monoclinic SrAuO2 in C2/m, monoclinic, uniaxially strained by -1% along [010] by MS-B86bl (remark: doubtful) -> harmonic average of the effective mass of holes over crystal directions 1.524 m_e
1:2 ordered perovskite barium magnesium tantalate by LDA (remark: doubtful) -> harmonic average of the effective mass of holes over crystal directions 1.275 m_e